Sn<sub>3</sub>HgSTe<sub>3</sub> (space group R3m, #160) / DFT (LDA) / DOS near E<sub>F</sub> (about ±0.2 eV) 0.161 states/eV per atom
BS (space group P63/mmc) / DFT (LDA) / DOS near E<sub>F</sub> (about ±0.2 eV) 0.190 states/eV per atom / Fermi-surface average of v<sub>F</sub> 10.71 10⁵ m/s / ΔE relative to R-3m 1233 meV/atom
Ta<sub>2</sub>SiSeTe (space group P3m1, #156), -1% uniaxial strain parallel to [1-100] / DFT (LDA) / DOS near E<sub>F</sub> (about ±0.2 eV) 0.269 states/eV per atom
TiSi (space group Cmmm, #65) / DFT-HSE06 / DOS near E<sub>F</sub> (about ±0.2 eV) 0.404 states/eV per atom / Fermi-surface average of v<sub>F</sub> 5.381 10⁵ m/s
Co<sub>2</sub>RhAl<sub>4</sub> (space group R-3m, #166) / DFT-r2SCAN / DOS near E<sub>F</sub> (about ±0.2 eV) 0.600 states/eV per atom
CrMn<sub>2</sub>Ir (space group Fm-3m, #225) / MS-PBEl (remark: doubtful) / DOS near E<sub>F</sub> (about ±0.2 eV) 0.344 states/eV per atom / Fermi-surface average of v<sub>F</sub> 3.734 10⁵ m/s / near-E<sub>F</sub> spin polarization 89.41 % / highest spin magnetic moment among all atomic sites 3.672 μ_B
HgO (space group P6<sub>3</sub>mc, #186) / r2SCAN+D3(BJ) (remark: doubtful: it relaxed to a cell whose proportions differ from the given one's by over 8%) / DOS near E<sub>F</sub> (about ±0.2 eV) 0.183 states/eV per atom / Fermi-surface average of v<sub>F</sub> 1.695 10⁵ m/s / ΔE relative to Pnma 137.1 meV/atom
Ce3FeIn (space group Pm-3m) / PBEsol+SOC / DOS near E<sub>F</sub> (about ±0.2 eV) 3.924 states/eV per atom
PdSe (space group P6<sub>3</sub>/mmc, #194) / DFT-PBEsol / DOS near E<sub>F</sub> (about ±0.2 eV) 0.482 states/eV per atom / Fermi-surface average of v<sub>F</sub> 4.689 10⁵ m/s
Fe<sub>2</sub>NiB<sub>2</sub> (space group P4/mbm, #127) / DFT (LDA) / DOS near E<sub>F</sub> (about ±0.2 eV) 0.806 states/eV per atom / near-E<sub>F</sub> spin polarization -26.70 % / highest spin magnetic moment among all atomic sites 0.971 μ_B
PtNi<sub>2</sub>Cu<sub>3</sub> (space group Amm2, #38), [001]–[100] shear strain: +2.25% / DFT-r2SCAN / DOS near E<sub>F</sub> (about ±0.2 eV) 0.655 states/eV per atom / E<sub>strain</sub> 0.739 meV/atom / shear component of the stress tensor 0.872 GPa
Pt<sub>2</sub>Al<sub>3</sub> (space group P6<sub>3</sub>/mmc, #194), at a pressure of 9 GPa / M06-SX / DOS near E<sub>F</sub> (about ±0.2 eV) 0.299 states/eV per atom
In<sub>3</sub>As<sub>2</sub>Sb (space group Immm, #71) / DFT-r2SCAN / DOS near E<sub>F</sub> (about ±0.2 eV) 0.514 states/eV per atom
Ti<sub>2</sub>MoGa<sub>2</sub> (space group P4/mbm, #127) / optB86b-vdW / DOS near E<sub>F</sub> (about ±0.2 eV) 0.667 states/eV per atom
Cd<sub>6</sub>Cu (space group R-3, #148) / PBEsol+SOC / DOS near E<sub>F</sub> (about ±0.2 eV) 0.292 states/eV per atom
MnFe4Al3 (space group P4/mmm), +2% uniaxial strain along [001] / HISS (remark: doubtful: it relaxed to a cell whose proportions differ from the given one's by over 8%) / DOS near E<sub>F</sub> (about ±0.2 eV) 0.204 states/eV per atom / near-E<sub>F</sub> spin polarization -6.72 % / highest spin magnetic moment among all atomic sites 4.213 μ_B / E<sub>strain</sub> 29.98 meV/atom / σ (uniaxial, tension positive) 9.886 GPa